monoclinic La₂FeCoCGe₂ [No. 8]; OFR2 (remark: doubtful: it includes the strain energy of another functional's geometry); E_f -0.6 eV per atom
Sr8ZnAg [Cmmm]; DFT (LDA) (remark: doubtful: it includes the strain energy of another functional's geometry); E_f 0.0 eV per atom
rhombohedral CsRb₄CuSb₂ [No. 166]; optB88-vdW; E_f -0.5 eV per atom
hexagonal TiBiSe₂ [No. 187]; BEEF-vdW (remark: doubtful: it includes the strain energy of another functional's geometry); E_f -0.8 eV per atom
trigonal CaSn₂Te₃ [No. 164]; DFT-PBEsol; E_f -0.7 eV per atom
orthorhombic Ni₄Al [No. 74]; DFT-PBEsol; E_f -0.3 eV per atom
MnFe2Ni2 [R-3m]; hybrid DFT (HSE06) (remark: doubtful: it includes the strain energy of another functional's geometry); E_f 0.0 eV per atom
tetragonal Mg₃Y₂Sc [No. 123]; DFT (LDA) (remark: doubtful: it includes the strain energy of another functional's geometry); E_f 0.0 eV per atom